Calculated properties

According to r2SCAN+U, TiGeMoO6 (P-31c, #163) has an electron mass (in the ab plane) of 4.6 m_e and an electron mass (along c) of 2.2 m_e. According to r2SCAN, MnBa2Se2F2 (P-4m2, #115) has an electron mass (in the ab plane) of 0.63 m_e and an electron mass (along c) of 2.8 m_e. At the r2SCAN+rVV10 level, BaCa2Sb2 (P-3m1) shows an electron mass (in the ab plane) of 0.47 m_e and an electron mass (along c) of 0.95 m_e. At the r2SCAN+U+rVV10 level, K2CrCl4 (P4/mmm) shows an electron mass (in the ab plane) of 6.7 m_e and an electron mass (along c) of 43 m_e. According to r2SCAN+U, V3O4F2 (P-1) has an electron mass (at 12° from c) of 1.9 m_e, an electron mass (at 16° from [110]) of 3.3 m_e and an electron mass (at 4° from [1−10]) of 10 m_e. According to r2SCAN+U, Mn4La3CaO10 (Pc, #7) has an electron mass (along b) of 1.0 m_e and an electron mass (along a) of 4.2 m_e. According to r2SCAN+rVV10, C6H4CuNO2 (Fdd2, #43) has an electron mass (along b) of 2.1 m_e, an electron mass (along a) of 3.1 m_e and an electron mass (along c) of 4.0 m_e. At the r2SCAN level, Cu3Mg3As4O16 (P21/c, #14) shows an electron mass (along b) of 2.5 m_e. At the r2SCAN level, Gd4Li4Rb2S9 (C2/m, #12) shows an electron mass (along b) of 0.41 m_e and an electron mass (along a) of 1.4 m_e. According to r2SCAN+rVV10, AgKRbBr3 (P21/m, #11) has an electron mass (along b) of 0.43 m_e, an electron mass (at 4° from c) of 0.68 m_e and an electron mass (at 4° from the normal to the bc plane) of 0.93 m_e. At the r2SCAN level, TiPuCaO6 (P-31c, #163) shows an electron mass (in the ab plane) of 13 m_e and an electron mass (along c) of 37 m_e. According to r2SCAN+rVV10, RbNaNbCl6 (P-31c) has an electron mass (in the ab plane) of 5.3 m_e and an electron mass (along c) of 9.2 m_e. At the r2SCAN+U level, In2FeK3O6 (C2/m, #12) shows an electron mass (along b) of 1.2 m_e, an electron mass (along a) of 1.5 m_e and an electron mass (normal to the ab plane) of 6.4 m_e. According to r2SCAN+rVV10, SnMgTl2S4 (I-42m, #121) has an electron mass (in the ab plane) of 0.50 m_e and an electron mass (along c) of 0.25 m_e. According to r2SCAN+rVV10, ZrSc2Rb2Te6 (C2/m, #12) has an electron mass (along b) of 0.51 m_e, an electron mass (along a) of 0.53 m_e and an electron mass (normal to the ab plane) of 2.2 m_e. According to r2SCAN+U, FeTi2O10P2 (P21/c, #14) has an electron mass (along b) of 4.4 m_e, an electron mass (at 16° from the normal to the ab plane) of 7.6 m_e and an electron mass (at 16° from a) of 17 m_e. According to r2SCAN, Co5NaS8 (C2/m, #12) has an electron mass (along b) of 0.72 m_e, an electron mass (along c) of 2.2 m_e and an electron mass (normal to the bc plane) of 2.9 m_e. At the r2SCAN level, SrSn4(PO4)6 (R-3) shows an electron mass (in the ab plane) of 0.59 m_e and an electron mass (along c) of 0.52 m_e. According to r2SCAN+rVV10, TlNaK2Br4 (P2/m, #10) has an electron mass (along b) of 0.45 m_e, an electron mass (along c) of 0.49 m_e and an electron mass (normal to the bc plane) of 1.9 m_e. According to r2SCAN, PuRb2O4 (I4/mmm, #139) has an electron mass (in the ab plane) of 2.7 m_e. At the r2SCAN+rVV10 level, PaNiHgSe3 (P-1, #2) shows an electron mass (at 13° from b) of 1.6 m_e and an electron mass (at 13° from the normal to the bc plane) of 3.2 m_e. At the r2SCAN+rVV10 level, K2AgU2Se6 (C2/m) shows an electron mass (along b) of 1.3 m_e and an electron mass (along a) of 3.1 m_e. At the r2SCAN level, Cr2Ca3Ba3N8 (P212121, #19) shows an electron mass (along a) of 0.99 m_e, an electron mass (along b) of 1.8 m_e and an electron mass (along c) of 7.5 m_e. According to r2SCAN, BaAg8S5 (P21/m) has an electron mass (at 19° from the normal to the ab plane) of 0.33 m_e, an electron mass (at 19° from a) of 0.36 m_e and an electron mass (along b) of 0.37 m_e.